Simulation summary

| Formula | System | Method | Effective coordination number of Al | Mean bond length around Al [Å] | Effective coordination number of Hf | Mean bond length around Hf [Å] | Effective coordination number of Be | Mean bond length around Be [Å] |
|---|---|---|---|---|---|---|---|---|
| rock salt AlN with Be on 8.33% of the cation sites and Hf on 8.33% of the cation sites | stress-free, one quasi-random Al40Be4Hf4N48 cell | r²SCAN+rVV10 | 5.9 | 2.028 | 5.9 | 2.125 | 3.1 | 1.782 |